Calculated properties

PET-OMat-S (machine-learned potential) gives SnNa2BeS4 (I-4) a C44 of 23.96 GPa, a VRH Poisson's ratio of 0.308, a speed of sound (longitudinal, polycrystalline) of 4.532 km s⁻¹, a transverse elastic wave velocity in the polycrystal of 2.385 km s⁻¹ and an elastic-constant Debye temperature TD of 278.6 K.
PET-OMAD-S (machine-learned potential) predicts that Al3Rh2Ir (P4/mmm) has a C44 of 118.5 GPa, a VRH Poisson's ratio of 0.280, a speed of sound (longitudinal, polycrystalline) of 5.828 km s⁻¹, a transverse elastic wave velocity in the polycrystal of 3.224 km s⁻¹ and an elastic-constant Debye temperature TD of 452.7 K.
MACE-MPA-0 (machine-learned potential) gives CuNa4KO2Se (P4/mmm) a C44 of 9.31 GPa, a VRH Poisson's ratio of 0.286, a speed of sound (longitudinal, polycrystalline) of 4.528 km s⁻¹, a transverse elastic wave velocity in the polycrystal of 2.478 km s⁻¹ and an elastic-constant Debye temperature TD of 294.0 K.
MACE-MPA-0 (machine-learned potential) predicts that GaAl2NiSr2 (P-6m2) has a C44 of 25.56 GPa, a VRH Poisson's ratio of 0.272, a speed of sound (longitudinal, polycrystalline) of 4.425 km s⁻¹, a transverse elastic wave velocity in the polycrystal of 2.475 km s⁻¹ and an elastic-constant Debye temperature TD of 278.6 K.
SevenNet-l3i5 (machine-learned potential) gives NiAuS2 (R-3m) a C44 of 13.32 GPa, a VRH Poisson's ratio of 0.393, a speed of sound (longitudinal, polycrystalline) of 4.147 km s⁻¹, a transverse elastic wave velocity in the polycrystal of 1.743 km s⁻¹ and an elastic-constant Debye temperature TD of 225.7 K.
PET-OMAD-S (machine-learned potential) gives Sc2SbTe (P4/mmm) a C44 of 24.23 GPa, a VRH Poisson's ratio of 0.266, a speed of sound (longitudinal, polycrystalline) of 4.599 km s⁻¹, a transverse elastic wave velocity in the polycrystal of 2.595 km s⁻¹ and an elastic-constant Debye temperature TD of 296.4 K.
PET-MAD-S 1.6 (machine-learned potential) predicts that PbBaSe2 (R-3m) has a C44 of 35.95 GPa, a VRH Poisson's ratio of 0.257, a speed of sound (longitudinal, polycrystalline) of 3.492 km s⁻¹, a transverse elastic wave velocity in the polycrystal of 1.996 km s⁻¹ and an elastic-constant Debye temperature TD of 206.2 K.
PET-OMat-S (machine-learned potential) gives Zn2ScLa (P4/mmm) a C44 of 34.38 GPa and a VRH Poisson's ratio of 0.310.
SevenNet-l3i5 (machine-learned potential) predicts that Ga2MgSr (R3m) has a C44 of 15.28 GPa, a VRH Poisson's ratio of 0.288, a speed of sound (longitudinal, polycrystalline) of 3.291 km s⁻¹, a transverse elastic wave velocity in the polycrystal of 1.795 km s⁻¹ and an elastic-constant Debye temperature TD of 199.8 K.
GGA-PBEsol predicts that stannite-type HgCu2GeTe4 has a C44 of 29.59 GPa, a VRH Poisson's ratio of 0.326, a speed of sound (longitudinal, polycrystalline) of 3.488 km s⁻¹, a transverse elastic wave velocity in the polycrystal of 1.771 km s⁻¹ and an elastic-constant Debye temperature TD of 194.7 K.
PET-OMat-S+D3(BJ) (machine-learned potential) predicts that ordered AlP0.25As0.25Sb0.5 (R3m) has a C44 of 28.78 GPa, a VRH Poisson's ratio of 0.283, a Vickers hardness (empirical model) of 4.836 GPa, a speed of sound (longitudinal, polycrystalline) of 5.293 km s⁻¹, a transverse elastic wave velocity in the polycrystal of 2.911 km s⁻¹ and an elastic-constant Debye temperature TD of 329.9 K.
r²SCAN predicts that Al2RuZr (F-43m) has a C44 of 97.12 GPa and a VRH Poisson's ratio of 0.365.
GGA-PBEsol predicts that Hg5CdS2Te4 (P3m1) has a C44 of 11.85 GPa, a VRH Poisson's ratio of 0.361, a speed of sound (longitudinal, polycrystalline) of 2.906 km s⁻¹, a transverse elastic wave velocity in the polycrystal of 1.355 km s⁻¹ and an elastic-constant Debye temperature TD of 144.2 K.
MACE-MPA-0+D3(BJ) (machine-learned potential) gives Bi6Ga5In (P3m1) a C44 of 13.50 GPa, a VRH Poisson's ratio of 0.356, a speed of sound (longitudinal, polycrystalline) of 3.093 km s⁻¹, a transverse elastic wave velocity in the polycrystal of 1.463 km s⁻¹ and an elastic-constant Debye temperature TD of 154.0 K.
PET-OMat-S (machine-learned potential) gives CaIrNiSi2 (I-4m2) a C44 of 78.75 GPa, a VRH Poisson's ratio of 0.269, a speed of sound (longitudinal, polycrystalline) of 5.355 km s⁻¹, a transverse elastic wave velocity in the polycrystal of 3.011 km s⁻¹ and an elastic-constant Debye temperature TD of 394.8 K.
MACE-MPA-0 (machine-learned potential) predicts that ZnCuZr4 (P4/mmm) has a C44 of 68.16 GPa, a VRH Poisson's ratio of 0.338, a speed of sound (longitudinal, polycrystalline) of 4.728 km s⁻¹, a transverse elastic wave velocity in the polycrystal of 2.341 km s⁻¹ and an elastic-constant Debye temperature TD of 288.4 K.